First-principles data

1. VFeN$_{2}$ (space group P$\bar{4}$m2), -3% uniaxial strain along [100], other dimensions held: MACE-MPA-0 (machine-learned potential) total energy per atom referenced to zero strain 7.209 meV atom⁻¹, stress along the uniaxial loading direction (positive for tension) -8.016 GPa
2. chalcopyrite silver aluminum ditelluride, +3% uniaxial strain along [100]: r2SCAN (remark: without LO-TO splitting) ω$_{max}$(Γ) 312 1/cm
3. SnSi4C2Ge3 (space group Cm): GFN1-xTB (tight binding) lowest Γ-point phonon frequency excluding acoustic modes (imaginary reported as negative) 30.68 1/cm
4. NiAg$_{3}$In$_{8}$ (space group C2), -1% uniaxial strain along [001]: PBE (remark: doubtful) DOS within ~0.4 eV of E$_{F}$ 0.367 states/eV per atom